{"formula": "tetragonal magnesium beryllium zinc selenide (MgBe2ZnSe4)", "sg": "P-42m, tetragonal", "xc": "PBEsol", "orientationally averaged electronic relative permittivity ε_r,∞": 6.111, "long-wavelength refractive index n_∞ averaged over polarisation directions": 2.472, "double refraction (n_e − n_o)": 0.022}
{"formula": "rhombohedral cesium rubidium gold antimonide (Cs3Rb2AuSb2)", "sg": "R-3m, rhombohedral", "xc": "r2SCAN", "remark": "without LO-TO splitting", "ω_max(Γ) [1/cm]": 161}